First-principles data

At the HSE06 level, oxygen vacancy (V_O) close to the interface between amorphous La2O3 and amorphous SiO2 (4-coordinated site (all La) in amorphous La2O3, 2.9 Å away from interface 2) (remark: one site in one model; the glass itself may hold the carrier; includes a wider rearrangement of the stack; the carrier is trapped on other atoms nearby; not converged with the cell's size; this method missed its lab check; includes rebonding) shows an unrelaxed trap level (0 → +1, initial-state geometry) above the valence band top of amorphous La2O3 of 3.48 eV, an E(q = +1, geometry of q = 0) − E(q = +1, relaxed geometry) of 0.87 eV and a ΔQ (+1/0) of 5.2 amu^½ Å.